[r²SCAN] tetragonal BaTiN2 [No. 129]: bulk modulus B = 111 GPa
[r²SCAN] rhombohedral LiIn(CO3)2 [No. 148]: bulk modulus B = 76 GPa
[r²SCAN] hexagonal Ti16SiC8As7 [No. 187]: bulk modulus B = 179 GPa
[r²SCAN] tetragonal FeNi4 [No. 87]: bulk modulus B = 210 GPa
[r2SCAN+rVV10] rhombohedral Tl2BaO2 [No. 166]: bulk modulus B = 38 GPa
[r²SCAN] CaNb8O14 [Pbam]: bulk modulus B = 188 GPa
[r²SCAN] langasite-type Sr3Ga3TaSi2O14: bulk modulus B = 106 GPa
[r²SCAN] rhombohedral Fe5Ge2 [No. 166]: bulk modulus B = 145 GPa
[r²SCAN] orthorhombic Sr3Bi4 [No. 63]: bulk modulus B = 35 GPa
[r²SCAN] SrRu3O9 [P6/mmm]: bulk modulus B = 185 GPa
[r²SCAN] tetragonal Er5Pd2Te [No. 140]: bulk modulus B = 70 GPa
[r²SCAN] tetragonal Sc2ZnGa5 [No. 123]: bulk modulus B = 88 GPa
[r2SCAN+rVV10] rhombohedral LiY2Zn16 [No. 160]: bulk modulus B = 93 GPa
[GGA-PBEsol] tetragonal ZrPd6Au [No. 123]: bulk modulus B = 195 GPa
[r²SCAN] monoclinic MnFe5Al6 [No. 12]: bulk modulus B = 113 GPa
[r²SCAN] tetragonal LaMg4Rh2 [No. 136]: bulk modulus B = 69 GPa